Simulation summary

[HSE06 ΔSCF on r2SCAN geometries] amorphous InGaZnO4, Ga atom (neighbours O at 1.86, 1.90 and 1.90 Å; H at 1.54 Å; nearest metal Ga at 3.16 Å; 1.54 Å from the defect) at an O vacancy holding one H (charge -1; as H on metal; the missing O was bonded to 1 In and 2 Ga; nearest metals Ga at 1.5 Å, Zn at 1.6 Å, Zn at 2.3 Å, Ga at 2.5 Å and Ga at 3.0 Å) (remark: not checked against measurements; a learned potential made the glass; metals trap two of the electrons, and in HSE06 such forms are almost never as stable as charge +1; without the cell's charged background, about 0.2 eV higher per unit of positive charge): core-electron binding energy shift ΔCEBE of Ga 2p from the Ga mean in the defect-free film = 0.14 eV